Calculated properties

1. BiSiTe3 [R-3]: r²SCAN+rVV10 with HSE06 band edges p-type doping limit above the VBM -0.35 eV